First-principles data

r2SCAN on HSE06 geometries predicts that N on O's site next to Zn on Sn's site in rutile SnO2 (P42/mnm) (charge 0, spin 1/2, about C1 symmetry, nucleus: Sn with 6 O at 2.00 to 2.09 Å, 4.67 Å from the atom with the most spin) (remark: the isotropic part lacks core polarization) has a Fermi contact term of the ¹¹⁹Sn hyperfine interaction of 20.5 MHz and a ¹¹⁹Sn dipolar hyperfine coupling T (A∥ = a_iso + 2T) of -0.35 MHz.